Computed values

PET-OMat-S (machine-learned potential) run on Ag2BaSbSi (No. 107) finished: volume = 25 Å³/atom
DFT-PBEsol run on CuYSi (No. 129), at 6 GPa finished: calculated band gap = 0.0 eV
LAK run on MoTa2Ti (No. 216) finished: volume = 18 Å³/atom
DFT-PBEsol run on SnCr7 (No. 139) (remark: doubtful; without LO-TO splitting) finished: top optical phonon = 314 cm-1